Simulation summary

1. additional Ru atom in porous low-k organosilicate (SiCOH) containing two CH3 groups for every three Si, charge +2, Fermi level at mid-gap, mean over cells' lowest sites: HSE06 on r²SCAN geometries (remark: not checked against measurements; the glass is a bond-switching model) solution energy with a gas-phase Ru atom as reference 0.65 eV
2. bare Si(001) slab with the (2×1) reconstruction, band of the P-H stretch of PH2 bonded to Ge (one mode per cell) at the reacting site after the step PH3(g) → PH2* + H* (at the two atoms of one dimer (bare Ge and bare Ge)), 2.4 nm² cell: PBEsol (remark: the product may have lower forms) average bond length for the stretching mode 1.441 Å
3. a-Al2O3 slab with 7.2 surface OH per nm², reaction [C6H5N]H* + Ru(EtCp)2 → [C6H5N]Ru(EtCp)* + EtCpH (Ru(EtCp)2 = bis(ethylcyclopentadienyl)ruthenium) at a full inhibitor layer of aniline (bound by aniline + OH* → C6H6N* + H2O; 4.5 per nm²), less one molecule per cell,, 1.11 nm² cell: HSE06-D3(BJ)//r²SCAN+rVV10 (remark: not checked against measurements; one patch of a glass that a learned potential made; the slab has a lower form) reaction energy with the products still adsorbed, referenced to the separated reactants 2.54 eV, ΔE, separated reactants → separated products 2.44 eV
4. HN(CH3)2 on the (111) surface of rhodium: rev-vdW-DF2 (remark: this method missed its lab check on binding energies) ΔG of adsorption at 200 °C and a pressure of 10 Pa, harmonic adsorbate model -0.10 eV, ΔG of adsorption at 300 °C and a pressure of 10 Pa, harmonic adsorbate model 0.16 eV, ΔG of adsorption at 400 °C and a pressure of 10 Pa, harmonic adsorbate model 0.41 eV
5. tetragonal tetrapalladium sulfide [No. 114]: r2SCAN lattice parameter a 5.151 Å, c-axis length 5.616 Å; vs experiment: a = 5.115, c = 5.59 Å (tetragonal, Pd4Se type)
6. gas-phase dissociative electron attachment e⁻ + HfMeCl2 → HfMeCl + Cl⁻: r²SCAN-D4//ωB97X-D3(BJ) (remark: not checked against measurements) thermochemical threshold E_th(0 K) 1.92 eV
7. Pca21-phase ZrO2 with yttrium on 6.25% of its cation sites, 1.56% of its O sites vacant to compensate and a further 1.56% vacant without compensation, stress-free, one quasi-random Zr30Y2O62 cell: HSE06 (remark: not checked against measurements) lattice parameter a 5.272 Å, unit-cell parameter b 5.070 Å, unit-cell parameter c 5.105 Å
8. wz-GaN:Mg,Ta with 25% Mg and 12.5% Ta as percentages of all cation sites, stress-free, one quasi-random Ga30Mg12Ta6N48 cell: r²SCAN+rVV10 volume per cation site 24.00 Å^3, lattice parameter ratio c/a 1.601, mean internal coordinate u 0.3808